Crystal & Symmetry & System & Method & Remark & Result & experimental value \\
\hline
HfZr₂Ge & P4₂/n & (001) face & GGA-PBEsol & - & work function φ 4.2 eV & - \\
CsAgHfSe₂S & Pnma & - & DD-RSH-CAM with spin-orbit coupling & - & computed band gap E_g 2.0 eV & - \\
Ca2Sc3HfO8 & Pmn21 & neutral O vacancy & r²SCAN & - & net moment change per monovacancy (ΔM_vac) 0.00 μ_B & - \\
SrLa₂TaS₆Cl & P2₁ & - & r²SCAN & - & bulk elastic modulus 47 GPa & - \\
LaPd₂Sn & P2/m & - & r²SCAN & - & magnetic moment 0.0 μB per atom & - \\
Zr₂Ru₃Si & P6₃/mmc & - & GGA-PBEsol & - & heat of formation -0.6 eV/atom & - \\
orthorhombic Y2TiO5 & Pnma & - & r²SCAN & - & heat of formation -3.7 eV/atom & - \\
1T-titanium disulfide & - & (0001) face & r2SCAN+D4 & - & surface energy 0.1 J/m^2 & - \\
HgHf₂GeTe₂ & P6₃/mmc & face: (0 0 1) & r2SCAN+rVV10 & - & Wulff-shape surface energy Σγ_hkl A_hkl/ΣA_hkl 0.47 J/m^2; Wulff area ratio A_{hkl}/A_total for the dominant form 60 %; ECS flatness 3.1; elongation ratio of the Wulff shape 1; E_form (5 nm NP) -0.573 eV/atom; relative area of the {0001} form in the equilibrium morphology 60 % & - \\
Zr₆Sn₂C & Fm3̄m & - & GGA-PBEsol & - & magnetic moment 0.0 μB per atom & - \\
CdSc₄Hf(AsO₄)₆ & Cm & - & r²SCAN & - & shear modulus 69 GPa; modulus of elasticity in tension 181 GPa & - \\
Al2GeSiAs2O12 & Cmm2 & - & r²SCAN & - & shear modulus 169 GPa; modulus of elasticity in tension 415 GPa & - \\
SrCa₂MoO₆ & P1̄ & - & HSE & - & computed minimum direct energy gap 3.92 eV & - \\
Lu₃Zr₂N₂ & P3̄m1 & - & r²SCAN & - & magnetic moment 0.0 μB per atom & - \\
CaSb₂Te₄ & R3̄m & neutral Sb monovacancy & r2SCAN+rVV10 & - & net moment change per monovacancy (ΔM_vac) 0.00 μ_B & - \\
PdSn2 & Cmce & - & r²SCAN & - & bulk elastic modulus 93 GPa & - \\
Ba₂InAlO₅ & I4/mmm & ion: O, by: vacancy, directions: 1 & r2SCAN (on a learned potential's structures, which DFT didn't relax again where its forces were small, with any size correction from that potential's own relaxations) & - & migration energy for vacancy-mediated O diffusion along the most favorable pathway 2.27 eV & - \\
Hf₁₆Ni₃₁InAl₁₆ & I4̄3m & - & r²SCAN & - & magnetic moment 0.0 μB per atom & - \\
Ba₂TcO₅ & Pnma & - & r²SCAN & - & computed band gap E_g 0.1 eV & - \\
Sc6Cu2O & P21/c & (10-1) surface & r2SCAN+rVV10 & - & surface energy 1.8 J/m^2 & - \\
MgNi₃B & Pm3̄m & (310) face & r2SCAN+rVV10 & - & surface energy 2.2 J/m^2 & - \\
BaCu₂Te₂ & Pnma & - & r2SCAN+rVV10 & - & atomic volume 25 A^3/atom & - \\
AlF₃ (aluminum fluoride) & P1̄ & - & r²SCAN & with most of the surface rearranged & Wulff-shape surface energy Σγ_hkl A_hkl/ΣA_hkl 0.74 J/m^2; Wulff area ratio A_{hkl}/A_total for the dominant form 54 %; ECS flatness 2.05; elongation ratio of the Wulff shape 1.17; particle sphericity from the Wulff construction 0.77; E_form (5 nm NP) -3.758 eV/atom & - \\
Sr₂₃HgZr₄O₃₂ & Cmmm & non-spin-polarized & PBE0 & - & heat of formation -2.9 eV/atom & - \\
NaBrF4 & I-4 & - & HSE & - & computed minimum direct energy gap 5.15 eV; computed energy gap including spin-orbit interaction 5.08 eV & - \\
ScAsS & P4/nmm & - & r2SCAN+rVV10 & - & Wulff-shape surface energy Σγ_hkl A_hkl/ΣA_hkl 0.81 J/m^2; Wulff area ratio A_{hkl}/A_total for the dominant form 40 %; ECS flatness 1; elongation ratio of the Wulff shape 1.05; particle sphericity from the Wulff construction 0.94; E_form (5 nm NP) -1.442 eV/atom & - \\
TiNi₄As₂ & P4₂/mnm & (101) face & r²SCAN & - & surface energy 1.4 J/m^2 & - \\
CdIn2GeN4 & P-42m & - & r2SCAN+rVV10 & - & magnetic moment 0.0 μB per atom & - \\
LaY2O4 & Cmcm & - & r²SCAN & - & heat of formation -3.5 eV/atom & - \\
Cs₅AsS₄ & Cmc2₁ & - & HSE06+D3 & - & atomic volume 36 A^3/atom & - \\
Bi2Re3O12 & P-3m1 & - & r²SCAN & - & atomic volume 17 A^3/atom & - \\
orthorhombic perovskite lanthanum chromite & - & - & r2SCAN+U & - & volumetric mass density 6.73 g/cm³; energy above the convex hull of competing phases -127 meV per atom & density = 6.74 g/cm³ (perovskite) \\